DFT results

Within RPBE//rev-vdW-DF2, the CH₃CH₂CH₂* → CH₃CHCH₂* + H* step on the (001) face of Al/Cu-terminated η2-CuAl, indexed with b < c < a (remark: not checked against measurements) is found to have a reaction energy (each species adsorbed separately) of 0.37 eV.

the reaction CH3CH* → CH2CH* + H* on Al/Cu-terminated θ-CuAl2(101) was studied in r²SCAN+rVV10//rev-vdW-DF2 (remark: not checked against measurements), where its reaction energy (each species adsorbed separately) equals -0.13 eV.

Within RPBE//r²SCAN+rVV10, the etch step *OH + *OH → *O + H2O(g) (H2O forming from OH and a neighbouring OH; once the site has reacted with 2 HF) on clean α-Al₂O₃(11̄02) surface (1.22 nm² supercell) (remark: not checked against measurements; other bonds change too; the initial surface may have a lower form) is found to have a reaction energy (to the separated products, at the best site found) of 1.66 eV.

The reaction NH2* → NH* + H* (ligand's decomposition on a metal; following NH3 → NH2* + H) on bare Cu(111) (0.88 nm² cell) was studied in rev-vdW-DF2//r²SCAN+rVV10 (remark: not checked against measurements), where its reaction energy equals 0.57 eV and its reaction energy (to the product, at the best site found) equals 0.48 eV.

Within rev-vdW-DF2, the elementary step COH* → OH* + C* on Ni₂Al₃(101̄1) with Al termination (remark: not checked against measurements) is found to have a reaction energy (each species adsorbed separately) of -2.29 eV.

Within HSE06-D3(BJ)//r²SCAN+rVV10, the etch step *Al + *NH2 + HCl(g) → *Al-Cl + NH3(g) (HCl turning NH2 into NH3; once the site has reacted with 1 HCl) on AlN(101̄0) surface with one OH on every surface Al atom and one H on every surface N atom (0.93 nm² supercell) (remark: not checked against measurements; other bonds change too; the surface is metastable, as it has a lower form) is found to have a reaction energy (from the separated reactants to the separated products, at the best site found) of -0.19 eV.

Within RPBE//r²SCAN+rVV10, the reaction O-MoCl4* + H2O2 → O-MoCl3(OOH)* + HCl (co-reactant's ligand exchange; following O-H* + MoCl5 → O-MoCl4* + HCl; the grafted Mo is bonded to one O of the surface) on α-cristobalite SiO2(101) with 4.9 single silanols per nm² (1.63 nm² cell) (remark: not checked against measurements; other bonds change too) is found to have a reaction energy (from the separated reactants to the separated products) of 0.08 eV, a reaction energy (from the separated reactants to the adsorbed products, before desorption) of 0.34 eV and a desorption energy of the gaseous product of -0.26 eV.

the reaction ScBr3* + Si* → ScBr2* + SiBr* on Sc/Si-terminated ScSi(010) (axes c < a < b) was studied in r²SCAN+rVV10//rev-vdW-DF2 (remark: this method puts whole depositions too far uphill; an adsorbate has partly split), where its reaction energy (each species adsorbed separately) equals 1.72 eV.

The reaction O-H* + O-Ta(NMe2)4* → (O)2Ta(NMe2)3* + HNMe2 (later ligand exchange; following O-H* + Ta(NMe2)5 → O-Ta(NMe2)4* + HNMe2; the grafted Ta is bonded to one O of the surface) on hydroxylated hexagonal La₂O₃(0001) surface with 10.0 OH/nm² (surface cell area 1.20 nm²) was studied in rev-vdW-DF2//r²SCAN+rVV10 (remark: not checked against measurements), where its reaction energy (to the separated products) equals 0.88 eV, its reaction energy (to the separated products, at the best site found) equals -0.46 eV, its reaction energy (to the adsorbed products, before desorption) equals 0.05 eV and its desorption energy of the gaseous product equals 0.83 eV.

Within optB88-vdW//rev-vdW-DF2, the reaction Ta(CH3)3(NH)Cl2* + H* → Ta(CH3)2(NH)Cl2* + CH4* on N-terminated ε-TaN(10-11) (remark: this method puts whole depositions too far uphill) is found to have a reaction energy (each species adsorbed separately) of -0.93 eV.

Within rev-vdW-DF2 on r²SCAN+rVV10 geometries, the reaction Si-H + H2 → Si-H + H2 of one molecule with one Si-H bond in amorphous silicon nitride with excess silicon and 13 at.% incorporated H (SiN:H, simulated as Si₅₂N₅₆H₁₆) (at one 1.49 Å bond picked for a low transition state, with the attacked Si bonded to 1 H, 2 N and 1 Si, and the leaving H to 1 Si) (remark: the same calculation in r2SCAN+rVV10 missed its lab check on reaction energies; the glass is a bond-switching model; an exchange, so it measures only a rearrangement of the glass) is found to have a reaction energy (from the free gas and the empty glass, with the by-product removed to the gas, negative if favourable) of 0.00 eV.

Within RPBE//rev-vdW-DF2, the reaction AlHI₂* → AlI₂* + H* on Al-terminated D023-ZrAl₃(110) (remark: this method puts whole depositions too far uphill) is found to have a reaction energy (each species adsorbed separately) of 0.12 eV.